DFT results

Formula, Space group, System, Functional, Remark, Result
4H-SiC, -, "Cr on the Si site, 4H polytype, charge -2, spin 2, on the quasi-cubic site of Si, about C3v symmetry, nucleus: Cr with 4 C at 2.05 to 2.07 Å, part of the defect and with the most spin", r2SCAN on HSE06 geometries, not checked against measurements, C_Q(⁵³Cr) -37.5 MHz
corundum (Al₂O₃), -, "Cr on the Al site, charge 0, spin 3/2, about C3 symmetry, nucleus: Cr with 6 O at 1.94 to 1.99 Å, part of the defect and with the most spin", DD-PBE0 on HSE06 geometries, not checked against measurements, C_Q(⁵³Cr) -0.87 MHz
monoclinic Ga₂O₃, -, "Cr on the Ga site, charge 0, spin 3/2, on the Ga site with 6 O at a mean 2.00 Å, about Cs symmetry, nucleus: Cr with 6 O at 1.96 to 2.04 Å, part of the defect and with the most spin", PBEsol on HSE06 geometries, "not checked against measurements; the sign means little, as η is near 1", C_Q(⁵³Cr) 4.86 MHz
GaN, -, "Cr on the Ga site, charge +1, spin 1, about C3v symmetry, nucleus: Cr with 4 N at 1.87 to 1.88 Å, part of the defect and with the most spin", PBEsol on HSE06 geometries, not checked against measurements, C_Q(⁵³Cr) -1.05 MHz
diamond cubic Si, Fd-3m, "B on Si's site next to interstitial Cr, charge 0, spin 5/2, about C3v symmetry, nucleus: Cr with 1 B at 2.25 Å and 9 Si at 2.47 to 2.79 Å, part of the defect and with the most spin", HSE06, not checked against measurements, C_Q(⁵³Cr) 6.63 MHz; quadrupolar asymmetry parameter η_Q 0.00
quartz (SiO₂), "P3₂21, no. 154", "Cr on the Si site, charge +1, spin 1/2, about C2 symmetry, nucleus: Cr with 4 O at 1.67 to 1.68 Å, part of the defect and with the most spin", DD-PBE0 on HSE06 geometries, not checked against measurements, C_Q(⁵³Cr) 31.4 MHz
InGaZnO₄, "P2/m, no. 10", "Cr on the Ga site, Ga and Zn ordered in rows, charge 0, spin 3/2, about Cs symmetry, nucleus: Cr with 5 O at 1.90 to 2.04 Å, part of the defect and with the most spin", DD-PBE0 on HSE06 geometries, not checked against measurements, C_Q(⁵³Cr) -17.8 MHz
beta-Si₃N₄, "P6₃/m, no. 176", "Cr on the Si site, charge -2, spin 2, about Cs symmetry, nucleus: Cr with 4 N at 1.94 to 2.00 Å, part of the defect and with the most spin", r2SCAN on HSE06 geometries, "not checked against measurements; the sign means little, as η is near 1", C_Q(⁵³Cr) 34.1 MHz